Calculated properties

## regular O atom (as a self-trapping site) near the interface of SiO2 on the polar faces of 4H-SiC (model 3), depth 1.0 Å from interface 1 into amorphous SiO2, 4H-SiC Si face (0001), site bonded to 2 Si
HISS results
remark: one site in one model; shallow levels aren't counted
thermodynamically stable charge state over the entire 4H-SiC band gap: 0.00 e